Calculated properties

Task: estimate the GGA-PBEsol result for CN4Si2 (#41) (-2.4% biaxial strain in the (001) plane).
Answer: maximum distance from Si to its first-shell neighbors 1.725 Å and strain along the (001) plane normal 0.297 %

Task: estimate the PBE+D3(BJ) result for WMoS2Se2 (Cm).
Answer: cell parameter a 12.61 Å, b 3.217 Å, unit-cell parameter c 5.573 Å, crystallographic density D_x 7.468 g cm⁻³, average nearest-neighbor distance 2.445 Å and angle between the a and c axes of the conventional cell 99.14 degrees

Q: What does GGA-PBE give for CoNiW2 (#47) (on the lattice of W2PtNi)?
A: The mean density of states in a window of roughly ±0.2 eV centred on E_F is 0.882 states/eV per atom and the average band velocity magnitude at E_F is 3.353 10⁵ m/s.

Task: estimate the HSE result for FISr (#129).
Answer: calculated minimum direct band gap 5.410 eV